Compound & Symmetry & Case & Theory & Electronic DOS in a window of about ±0.2 eV centered on the Fermi energy [states/eV per atom] & Energy relative to the unstrained structure [meV per atom] & Uniaxial normal stress (compression negative) [GPa] \\
\hline
Ga4N2PAs & P3m1 & uniaxially strained by +0.75% along [0001] & LDA & 0.073 & 0.623 & 1.520 \\